Simulation summary

[rev-vdW-DF2] CH3CO adsorbed on CoSi2(110) exposing both Co and Si atoms (remark: this method missed its lab check): formation energy referenced to gas-phase CH4, H2O and H2 = 1.46 eV
[DD-PBE0] fluorine incorporated in place of oxygen in an amorphous oxide of In, Ga and Zn in the atomic ratio 4:1:1, oxygen position formerly bound to four indium atoms at 2.13, 2.18, 2.26 and 2.32 Å, Fermi level at the bottom of the conduction band, relative to half a molecule each of F2 and O2 (remark: a learned potential made the glass; not checked against measurements; one site in one model; may include the glass's own relaxation): ΔEf (charge +1) = -0.78 eV
[rev-vdW-DF2] Ir(MeCp) adsorbed on Ir(211) (remark: this method missed its lab check): formation energy (reference species: Ir(s), CH4(g), H2(g)) = 4.08 eV
[RPBE//rev-vdW-DF2] Ni(Me-amd) adsorbed on Al/Ni-terminated NiAl(110) precovered with 4.9 CN per nm², 1.64 nm² cell, Me-amd: N,N'-dimethylacetamidinate (remark: the same calculation in rev-vdW-DF2 missed its lab check on clean surfaces): formation energy (reference phases: Ni(s), CH4(g), NH3(g), H2(g)) = 5.54 eV
[r²SCAN+rVV10//rev-vdW-DF2] Al-terminated Al3Ta(110) slab carrying adsorbed Al(N(CH3)2)(C2H5) (remark: the same calculation in rev-vdW-DF2 missed its lab check): formation energy (reference phases: Al(s), CH4(g), NH3(g), H2(g)) = 1.72 eV
[rev-vdW-DF2] cyclo[CCCH2CCHCHCHCH] adsorbed on Si-terminated PtSi(011) (axes b < a < c) (remark: this method missed its lab check): reaction energy of formation from gaseous CH4 and gaseous H2 = 10.03 eV
[r²SCAN+rVV10//rev-vdW-DF2] SiC adsorbed on Si-terminated MnP-type RhSi(011) (axes b < a < c) (remark: the same calculation in rev-vdW-DF2 missed its lab check; the surface itself rearranges): formation energy referenced to gas-phase CH4, SiH4 and H2 = 2.71 eV
[r²SCAN+rVV10//rev-vdW-DF2] NH adsorbed on Si-terminated ZrSi2(021) (axes c < a < b) (remark: the same calculation in rev-vdW-DF2 missed its lab check): reaction energy of formation from gaseous NH3 and gaseous H2 = -0.97 eV
[r²SCAN+rVV10//rev-vdW-DF2] P2 adsorbed on Al-terminated γ-TiAl(110) (remark: the same calculation in rev-vdW-DF2 missed its lab check; the slab's lower magnetic state isn't used): reaction energy of formation from gaseous PH3 and gaseous H2 = -3.17 eV
[HISS] interstitial N2 molecule in a-InGaZnO of composition In:Ga:Zn = 1:2:1, void-adjacent site, q = 0 geometry: N2 molecule, no metal bond on one N, d(N–Zn) = 2.46 Å for the other, EF = E_CBM, referenced to gas-phase N2 (remark: a learned potential made the glass; not checked against measurements; without dispersion; one site in one model): ΔEf (charge 0) = 0.72 eV
[optB88-vdW//rev-vdW-DF2] AlH(N(CH3)3) adsorption on Al/Sc-terminated Al3Sc(111) (remark: the same calculation in rev-vdW-DF2 missed its lab check): formation energy (reference phases: Al(s), CH4(g), NH3(g), H2(g)) = 1.32 eV
[RPBE//rev-vdW-DF2] BHN(C(CH3)(NCH(CH3)2))(CH(CH3)2)* on Cu(111) (remark: the same calculation in rev-vdW-DF2 missed its lab check): formation energy w.r.t. BH3(g) + NH3(g) + CH4(g) + H2(g) = 8.23 eV
[HSE06 (relaxed in HSE06)] molecular N2 at an interstitial site in a-Ga-Zn-O (Ga:Zn atomic ratio 2:1), void-adjacent site, q = 0 geometry: N2 molecule, no metal bond on one N, d(N–Zn) = 2.50 Å for the other, EF = E_CBM, referenced to gas-phase N2 (remark: a learned potential made the glass; not checked against measurements; without dispersion; one site in one model): ΔEf (charge 0) = 1.08 eV
[HISS] interstitial H2O (molecular or as 2 OH) in a-In-Ga-Zn-O with In:Ga:Zn = 1:4:1, at a site beside a void where it rests at charge 0 as two hydroxyls, with O bonded to Ga at 1.84 Å, Zn at 2.09 Å, and O bonded to In at 2.21 Å, In at 2.26 Å, In at 2.44 Å, Fermi level at the conduction band minimum, against water vapour (remark: a learned potential made the glass; not checked against measurements, and a related check on crystals missed; without dispersion; one site in one model): ΔEf (charge 0) = -1.14 eV
[optB86b-vdW on r²SCAN geometries] diniobium nitride [No. 162], neutral missing niobium atom (remark: not checked against measurements): formation energy with μ_Nb = E_bulk(Nb) = 3.10 eV
[r²SCAN+rVV10//rev-vdW-DF2] CH3CCH2* on Al-terminated RuAl(100) (remark: the same calculation in rev-vdW-DF2 missed its lab check): reaction energy of formation from gaseous CH4 and gaseous H2 = 3.08 eV
[HSE06] fluorine interstitial defect in a-In-Zn-O, In/Zn = 1/5, fluoride site at q = -1, F–Zn bond lengths 1.95, 2.04 and 2.10 Å, EF at the CBM, referenced to ½F2 (remark: a learned potential made the glass; not checked against measurements; one site in one model): ΔEf (charge -1) = -2.59 eV
[rev-vdW-DF2] Al(acac)(CH3) adsorbed on Al-terminated θ-CuAl2(001) precovered with 10.9 O per nm², 1.46 nm² cell, acac: acetylacetonate (remark: this method missed its lab check on clean surfaces; the surface itself rearranges; the layer rearranges into a lower form than its reference; the layer has a lower arrangement that the search missed; may include a further rebuilding of the surface): formation energy (reference phases: Al(s), CH4(g), H2O(g), H2(g)) = 2.36 eV
[RPBE//rev-vdW-DF2] Rh(CO)2 adsorbed on RhAl(110) exposing both Al and Rh atoms (remark: the same calculation in rev-vdW-DF2 missed its lab check): formation energy (reference phases: Rh(s), CH4(g), H2O(g), H2(g)) = 2.83 eV
[HSE06] hydrogen-occupied oxygen vacancy (one H) in a-In-Ga-Zn-O, metal atomic ratio In:Ga:Zn = 10:1:1, 2 In and 1 Ga in the site's coordination shell, average of 3 such sites, electron chemical potential at the CBM, atomic references ½O2 and ½H2 (remark: a learned potential made the glass; not checked against measurements; some of its traps are shallow in r2SCAN, and may ionise in a larger cell): ΔEf (charge -1) = 5.09 eV
[r2SCAN] a vacancy of Ti in amorphous Ti38B25N37, mean over sites (remark: not checked against measurements; a learned potential made the glass; sites were chosen for an easy hop of the host's atom): defect formation energy with the Ti chemical potential taken from bulk Ti = 3.17 eV
[DD-PBE0] N on O's site in amorphous InGaZnO4, at an O site originally bonded to Ga at 1.90 Å, Zn at 2.13 Å, In at 2.18 Å, In at 2.25 Å, Fermi level at the conduction band minimum, against ½N2 and ½O2 (remark: a learned potential made the glass; not checked against measurements, and a related check on crystals missed; one site in one model): ΔEf (charge +1) = 6.24 eV, ΔEf (charge -1) = 3.44 eV
[rev-vdW-DF2] adsorbed SiH3SiH2SiH2 on tetragonal MoSi2(112) (Si termination, 12.1 O/nm² preadsorbed), lateral cell area: 1.24 nm² (remark: this method missed its lab check on clean surfaces; the surface itself rearranges; the layer has a lower arrangement that the search missed; may include a further rebuilding of the surface): reaction energy of formation from gaseous SiH4 and gaseous H2 = -0.48 eV, ΔE_ads relative to the clean surface (positive = weaker adsorption) = 0.54 eV
[r²SCAN+rVV10//rev-vdW-DF2] Ta(CH3NCH2)(N(CH3)2)4 adsorbed on N-terminated ε-TaN(10-11) (remark: the same calculation in rev-vdW-DF2 missed its lab check; some starts fell apart, so it may be short-lived): formation energy (reference phases: Ta(s), CH4(g), NH3(g), H2(g)) = 6.06 eV